Simulation summary

compound & system & functional & average Born dynamical charge of N transverse to the c axis [e] & mean Z*∥(N), parallel to c [e] \\
\hline
wurtzite GaN with Ca on 16.7% of the cation sites and Zr on 16.7% of the cation sites & (0001) film at -2% biaxial strain, one quasi-random Ga32Ca8Zr8N48 cell & r2SCAN+rVV10 & -2.81 & -2.93 \\